Computed values

## AuPdSb (space group F-43m)
PET-OMat-S (machine-learned potential) results
remark: doubtful: the cell is unstable against strain in DFT
elastic stiffness coefficient c11: 80.16 GPa
elastic stiffness coefficient c12: 104.4 GPa
elastic stiffness coefficient c44: -28.63 GPa

## HgCN2 (space group #166)
DFT-PBEsol results
elastic stiffness coefficient c11: 93.11 GPa
elastic stiffness coefficient c12: 73.89 GPa
elastic stiffness coefficient c13: 76.72 GPa
elastic stiffness coefficient c33: 206.8 GPa
elastic stiffness coefficient c44: 6.61 GPa